crystal, space group, case, method, result
Ti2Pt3Pd3, P63/mmc, -, DFT-PBEsol, mean density of states in a window of roughly ±0.4 eV centred on E_F 0.400 states/eV per atom
BiO6PtRa, P312, "neutral Pt self-interstitial (Pt_i), 27 atoms/cell", DFT-r2SCAN, mean density of states in a window of roughly ±0.4 eV centred on E_F 0.579 states/eV per atom
Ca2Ga4IrPd3, P-4m2, "neutral Ir self-interstitial (Ir_i), 30 atoms/cell", optB88-vdW, mean density of states in a window of roughly ±0.4 eV centred on E_F 0.407 states/eV per atom
HfPt3Se6Te2, P3m1, -, rVV10, mean density of states in a window of roughly ±0.4 eV centred on E_F 0.327 states/eV per atom
CrAl5, C2/c, "Mn substituting for Cr, 1 in 6", DFT-HSE06, mean density of states in a window of roughly ±0.4 eV centred on E_F 0.403 states/eV per atom; spin polarisation of the electronic states near the Fermi level -2.17 %; total spin magnetic moment of the cell 20.07 Bohr magnetons; largest on-site spin moment 4.025 Bohr magnetons
Rh9Sc2W, P4/mmm, "Mo incorporated on the W sublattice (Mo_W), site fraction 1/4", rMS-RPBEl, mean density of states in a window of roughly ±0.4 eV centred on E_F 0.814 states/eV per atom
CMo2N2Ta, P-6m2, "neutral missing Mo atom (v_Mo), 24 atoms/cell", rMS-RPBEl, mean density of states in a window of roughly ±0.4 eV centred on E_F 0.286 states/eV per atom
NbIr, P4/mmm, "Bi substituting for Ir, 1 in 16", r2SCAN+SOC, mean density of states in a window of roughly ±0.4 eV centred on E_F 0.705 states/eV per atom